DFT results

trigonal Pt7Au2 intermetallic in P-31m, #162 by GGA-PBEsol -> elastic stiffness c33 365.8 GPa, elastic stiffness c44 45.66 GPa, νH 0.392, speed of sound (longitudinal, polycrystalline) 4.029 km s⁻¹, isotropic aggregate VS 1.696 km s⁻¹, Debye temperature ΘD from the average sound velocity 229.4 K
A15 V3Pt in Pm-3n, Hf substituting for V, 8.33% Hf by vdW-DF2 -> mean density of states in a window of roughly ±0.4 eV centred on EF 1.313 states/eV per atom
tetragonal VOF in P4_12_12, #92, neutral vacancy on the vanadium sublattice, 24-atom simulation cell by r²SCAN -> calculated HOMO-LUMO gap 0.100 eV
rhombohedral V3Mn2Al2 intermetallic in R-3m, #166, neutral antisite Mn on the Al sublattice, 28-atom simulation cell by r2SCAN+rVV10 (remark: doubtful: the cells may be in different spin or electronic states, so their differences needn't come from the stated change) -> degree of spin polarisation around EF 13.91 %, net spin magnetisation per cell 14.59 μ_B